* (100) LiF surface, reaction Li(CH3COO)* → Li vacancy + Li(CH3COO)(g) at a top Li atom (originally bonded to 5 F), lateral cell area of 1.18 nm²: RPBE//r2SCAN+rVV10 (remark: not checked against measurements) E_des of the etch product 1.99 eV
* a-SiO₂ with 1.4 free OH/nm², reaction Si(SCH3)4* + 4 H* (on O) → Si vacancy holding 4 H + Si(SCH3)4(g) at a top Si atom (originally bonded to 4 O), lateral cell area of 1.45 nm²: RPBE//r2SCAN+rVV10 (remark: not checked against measurements; a state may be metastable; another Si also takes a fifth neighbour, which the equation doesn't show; one patch of a glass that a learned potential made; the site is in a strained three-membered ring; the surface is metastable, as it has a lower form) E_des of the etch product -0.24 eV
* CdF2(111), reaction Cd(NH3)* + 2 F* → Cd vacancy + CdF2(NH3)(g) at a top Cd atom (originally bonded to 7 F), 1.50 nm² cell: HSE06-D3(BJ)//r2SCAN+rVV10 (remark: not checked against measurements) E_des of the etch product 4.50 eV
* (001) SnF₄ surface, reaction Sn(N2H4)* + 4 F* → Sn vacancy + SnF4(N2H4)(g) at a top Sn atom (originally bonded to 6 F), lateral cell area of 1.65 nm²: rev-vdW-DF2//r2SCAN+rVV10 (remark: not checked against measurements) E_des of the etch product 3.89 eV
* fluorinated α-Al₂O₃(0001), θ(F) = 10.2 nm⁻², reaction Al(CF3COO)3* → Al vacancy + Al(CF3COO)3(g) at a top Al atom (originally bonded to 3 F and 3 O), on a reconstructed surface, cell area 1.37 nm²: ωB97M-V//r2SCAN+rVV10 (remark: not checked against measurements; a state may be metastable; the surface has many rebuilt forms, and lower ones may exist) E_des of the etch product 5.87 eV
* α-PdCl₂, (110) surface, reaction Pd(CF3COO)* + Cl* → Pd vacancy + PdCl(CF3COO)(g) at a top Pd atom (originally bonded to 4 Cl), lateral cell area of 1.55 nm²: rev-vdW-DF2//r2SCAN+rVV10 (remark: not checked against measurements) E_des of the etch product 4.15 eV
* (110) CuCl surface, reaction Cu(PEt3)* + Cl* → Cu vacancy + CuCl(PEt3)(g) at a top Cu atom (originally bonded to 3 Cl), lateral cell area of 1.60 nm²: rev-vdW-DF2//r2SCAN+rVV10 (remark: not checked against measurements; the whole slab distorted, so it may not be the real surface) E_des of the etch product 1.72 eV
* fluorine-terminated m-ZrO₂(1̄11) with a F surface density of 18.0 nm⁻², reaction Zr(py)* + 4 F* → Zr vacancy + ZrF4(py)(g) (py = pyridine) at a top Zr atom (originally bonded to 6 F; already out on the surface, 6.4 Å from its lattice site), on a reconstructed surface, cell area 1.33 nm²: RPBE//r2SCAN+rVV10 (remark: not checked against measurements; includes a rearrangement of the surface; the surface has many rebuilt forms, and lower ones may exist; the surface is metastable, as it has a lower form) E_des of the etch product 0.47 eV